DFT (r2SCAN) run on FeRh5Ga4 (space group R-3m) finished: G = 85 GPa, modulus of elasticity = 226 GPa
r2SCAN+U run on LiV4O10(001) surface (space group P-1), on: anion finished: anion-site hydrogen adsorption energy ΔE_ads = -0.64 eV
r2SCAN+U run on β′-MoO3 (space group P21/c) finished: density = 4.47 g/cm^3, formation energy with respect to competing phases = -37 meV per atom [lab value: MoO3 (Pnma): density = 4.69 g/cm³ (298 K)]
r2SCANh run on Sr5Au2O8 (space group I4/mmm) finished: net magnetic moment μ = 0.00 Bohr magnetons per atom
PBEsol against the same mixture relaxed again run on La2Pd2Ge (space group C2/c), compare: mixture finished: PBEsol energy relative to the mixture of competing phases = 32 meV per atom
DFT (r2SCAN) run on La3Ac(111) surface (space group I4/mmm) finished: specific surface energy = 0.74 J/m2
r2SCAN+rVV10 run on Ba3Hf2O7 (space group I4/mmm) finished: formation energy per atom = -3.59 eV per atom
r2SCAN+rVV10 run on La4AsTe7 (space group P-4m2) finished: K0 = 61 GPa
harmonic phonons in HSE06 (as a correction to r2SCAN's, with PBEsol+U's Born charges) run on Mg7Mn(O2)8 (space group R-3) finished: lowest zone-center optical phonon frequency (HSE06, imaginary shown as negative) = 161 cm⁻¹, HSE06 highest zone-center phonon frequency without the non-analytical correction = 976 cm⁻¹, HSE06 frequency of the lowest cell-doubling zone-boundary mode (imaginary modes shown as negative) = 126 cm⁻¹, HSE06 most negative phonon frequency (0 if no imaginary modes) = 0 cm⁻¹, maximum phonon frequency (HSE06) = 976 cm⁻¹, average vibrational frequency calculated with the HSE06 hybrid functional = 418 cm⁻¹
DFT (r2SCAN) run on Ag2CdSiSe2S2 (space group Pc) finished: V/N = 24.0 Å³ per atom
DFT (r2SCAN) run on SrNi5P2(110) surface (space group Immm) finished: specific surface energy = 1.28 J/m2
DFT (r2SCAN) run on TiRhSi (space group Pnma) finished: net magnetic moment μ = 0.03 Bohr magnetons per atom
r2SCAN+rVV10 run on AgIn2PSe2 (space group I-4m2) finished: equilibrium crystal shape (ECS) elongation = 1, equilibrium crystal shape (ECS) flatness = 1.88, fraction of the Wulff shape covered by the predominant {hkl} family = 36 %, surface energy weighted by Wulff facet area fractions = 0.51 J/m2, E_form (5 nm NP) = -0.323 eV per atom, sphericity of the Wulff shape = 0.86
HSE06+D3 run on MgZn2N2 (space group P-3m1) finished: formation energy per atom = -0.30 eV per atom
optB86b-vdW run on CuTa2S4 (space group Pmn21) finished: V/N = 17.9 Å³ per atom
DFT (r2SCAN) run on Mg5Pd (space group P-62m) finished: proportion of the equilibrium crystal habit covered by {0001} faces = 8.6 %
hybrid DFT (HSE06) run on Mo11RuSi24 (space group P1) finished: calculated band-gap energy = 0.33 eV
DFT (r2SCAN) run on Zr3SiO8 (space group I-42m), (001) surface finished: specific surface energy = 1.39 J/m2
r2SCAN+rVV10 run on Hg8Cd3TaTe8S4 (space group Cm) finished: net magnetic moment μ = 0.00 Bohr magnetons per atom
DFT (r2SCAN) run on La5Al2(112) surface (space group Ibam) finished: vacuum work function = 3.05 eV
a hydrogen-like model (on r2SCAN's band mass) run on Cu2HgIn2S5 (space group Cm), Zn on Cu's site (remark: a hydrogen-like estimate) finished: donor ionisation energy (EC − ED) = 0.01 eV, energy separation between the deepest defect level and the nearest band edge = 0.01 eV
TDDFT on the F centre (PBE0, in an embedded cluster) run on Na4OBr2 (space group I4/mmm) finished: mean F-center absorption energy (TDDFT) = 2.63 eV, lowest F-center absorption energy (TDDFT) = 2.57 eV, energy splitting ΔE of the F center's optical absorption band in TDDFT = 0.18 eV
DFT (r2SCAN) run on α-La2W2O9 finished: G = 43 GPa, modulus of elasticity = 112 GPa
r2SCAN+rVV10 run on Sc2GaAs (space group Cmcm) finished: calculated band-gap energy = 0.00 eV